Simulation summary

According to r²SCAN+rVV10, Cd4FeOSe4(100) (I-4) (18.1 Å thick layer) has a workfunction of 5.1 eV.

At the WC level, LaRhNiSi2(100) (P4/nmm) (6.1 Å thick layer) shows a workfunction of 3.6 eV.

According to HSE06, the (010) surface of YB2C (Pbam) (3.4 Å film) (remark: doubtful) has a workfunction of 2.6 eV.

According to PBEsol, the (110) surface of CaScHf2N4 (Imma) (6.9 Å film) has a workfunction of 2.3 eV.

According to PBEsol, Y5PtZn4(110) (P4/mmm) (5.0 Å thick layer) has a workfunction of 3.3 eV.

According to r2SCAN, manganese selenide(11-20) (P63/mmc) (7.5 Å thick layer) (remark: not the ground state) has a workfunction of 4.9 eV.

According to TM, the (11-20) surface of TiPtGa (P63/mmc) (6.5 Å film) has a workfunction of 4.8 eV.

According to r2SCAN, Y5Cu4Ga(110) (P4/mmm) (9.7 Å thick layer) has a workfunction of 3.3 eV.

According to HSE06, the (11-20) surface of TaWMo2P4 (P3m1) (6.4 Å film) has a workfunction of 4.5 eV.

At the mTASK level, a (10-10) film of Pd4Cu3Ga2 (thickness ≈ 7 Å, indices referred to the ordered cell, Ag substituted for the outermost Cu) shows a workfunction of 3.8 eV.

At the MVS level, Pd4Au3In2(100) (C2/m) (8.3 Å thick layer) shows a workfunction of 4.5 eV.

According to PBEsol, Zr4NiZn3(110) (P4/mmm) (11.5 Å thick layer) has a workfunction of 4.1 eV.

At the LDA level, HfTi2C(100) (Cmmm) (6.9 Å thick layer) shows a workfunction of 4.3 eV.

At the HSE06 level, Sc3RhCo2Ge3(010) (Amm2) (5.5 Å thick layer) shows a workfunction of 3.4 eV.

According to r²SCAN+D4, Sr8Ag(001) (I4/mmm) (8.8 Å thick layer) (remark: doubtful: the k-mesh, or the interpolation on it, may be too coarse) has a workfunction of 2.6 eV.

According to PBEsol, the (100) surface of HfRu2Si2 (I4/mmm) (8.1 Å film) has a workfunction of 4.8 eV.

According to HSE06, the (001) surface of RhGa4 (P-421c) (9.7 Å film) has a workfunction of 4.4 eV.

At the PBEsol level, SrAuSbSe3(010) (P21/m) (4.0 Å thick layer) shows a workfunction of 4.9 eV.

According to rev-vdW-DF2, Ti3Sn(010) (Cmcm) (10.4 Å thick layer) has a workfunction of 4.0 eV.

At the HSE06 level, the (110) surface of Ti8Ir2Ga (C2/m) (4.1 Å film) shows a workfunction of 3.4 eV.

According to BEEF-vdW, TiIr2RhAl4(11-20) (R-3m) (10.7 Å thick layer) (remark: not the ground state) has a workfunction of 4.8 eV.

At the r²SCAN+SOC level, V3W3N4(110) (P4mm) (6.1 Å thick layer) shows a workfunction of 3.8 eV.

According to r2SCAN, a (001) film of CaPdIn2 (about 8 Å thick, with Al for the outermost In) has a workfunction of 4.1 eV.

At the HISS level, CaPdNiP2(100) (I-4m2) (8.0 Å thick layer) shows a workfunction of 4.0 eV.